Simulation summary

- oxygen vacancy (V_O) close to the interface of indium-terminated InP(001) with Al₂O₃, 3.3 Å into the amorphous Al2O3 from interface 2, the lower cation-terminated (001) face of InP against Al2O3, at a site bonded to 3 Al: r2SCAN meta-GGA (remark: one site in one model; shallow levels aren't counted; a nearby site is lower; a lower state of another sort isn't counted; includes a wider rearrangement of the stack; a lower structure may be missing) stable charge state q for EF anywhere in the InP band gap 2 e